Calculated properties

* monoclinic lead zirconium titanium oxide Pb4Zr3TiO12 (Cm): r²SCAN frequency of the most intense Raman mode 147 cm-1, percentage of the total Raman spectral area in the strongest line 16, Raman efficiency of the strongest peak 280 ×10⁻⁹ per cm per sr, total Raman scattering efficiency 1800 ×10⁻⁹ per cm per sr, Tr(ε_∞)/3 5.60
* hexagonal tungsten telluride WTe2 (P-6m2): r2SCAN + SOC (remark: The undoped crystal's own electrons and holes change the coefficient by 10 μV/K or more up to 10¹⁹ per cm³ at 900 K, and the second set's often at heavier doping and lower temperature too. Those values hang on the gap, and on giving electrons and holes the same relaxation time. r2SCAN usually makes a gap too narrow. HSE06 gives these bands a gap of 0.97 eV) intrinsic carrier concentration at 600 K 5.4e+16 per cm³, intrinsic carrier concentration at 900 K 1.5e+18 per cm³
* monoclinic lanthanum vanadium oxide La5V2O12 (C2): PBEsol+U band center of the strongest IR absorption 274 cm-1, intensity of the strongest IR band 3832 km/mol, sum of infrared (IR) band intensities 20596 km/mol, highest polar LO phonon frequency 751 cm-1
* orthorhombic cadmium vanadium oxide CdV3O7 (Pnma): r2SCAN+U mean atomic volume 12.8 Å³ per atom
* orthorhombic Ag5(AsO4)F2 (Amm2), mobile electrons: r2SCAN + SOC (remark: The undoped crystal's own electrons and holes change the coefficient by 10 μV/K or more up to 10¹⁹ per cm³ at 300 K, up to 10¹⁹ at 600 K and up to 10²⁰ at 900 K, and the second set's often at heavier doping and lower temperature too. Those values hang on the gap, and on giving electrons and holes the same relaxation time. r2SCAN usually makes a gap too narrow. HSE06 gives these bands a gap of 1.15 eV) Seebeck coefficient at 600 K and a carrier concentration of 1e+18 cm⁻³ -70 uV/K, Seebeck coefficient at 600 K and a carrier concentration of 1e+19 cm⁻³ -80 uV/K, Seebeck coefficient at 600 K and a carrier concentration of 1e+20 cm⁻³ -90 uV/K
* NaBaZrF7 (Pnma): r²SCAN specific heat c_v at 298 K 0.561 kJ/(kg K)
* L12 TiPt3, mobile electrons: r2SCAN + SOC (remark: The undoped crystal's own electrons and holes change the coefficient by 10 μV/K or more up to 10²¹ per cm³ at 300 K, up to 10²¹ at 600 K and up to 10²¹ at 900 K, and the second set's often at heavier doping and lower temperature too. Those values hang on the overlap, and on giving electrons and holes the same relaxation time. HSE06 gives these bands no gap) Seebeck coefficient at 600 K and a carrier concentration of 1e+18 cm⁻³ -22 uV/K, Seebeck coefficient at 600 K and a carrier concentration of 1e+19 cm⁻³ -22 uV/K, Seebeck coefficient at 600 K and a carrier concentration of 1e+20 cm⁻³ -23 uV/K, Seebeck coefficient at 600 K and a carrier concentration of 1e+21 cm⁻³ -32 uV/K
* orthorhombic Y2GeTaN5 (Cmc2_1): r2SCAN + SOC (remark: The undoped crystal's own electrons and holes change the coefficient by 10 μV/K or more up to 10¹⁸ per cm³ at 600 K and up to 10¹⁹ at 900 K, and the second set's often at heavier doping and lower temperature too. Those values, of which some even have their sign reversed, hang on the gap, and on giving electrons and holes the same relaxation time. r2SCAN usually makes a gap too narrow. HSE06 gives these bands a gap of 1.14 eV) intrinsic carrier concentration at 300 K 8.3e+13 per cm³, intrinsic carrier concentration at 600 K 1.1e+17 per cm³, intrinsic carrier concentration at 900 K 1.8e+18 per cm³